DFT results

Formula & Space group & System & Theory & Average volume per atom [A^3/atom] \\
\hline
ordered Ge0.25Si0.75 & No. 10 & -0.8% biaxial strain in the (100) plane & PBEsol & 20.4 \\